DFT results

WMoS$_{3}$Se, sheet by r2SCAN (remark: doubtful: it includes the strain energy of another functional's geometry) → formation energy -0.88 eV per atom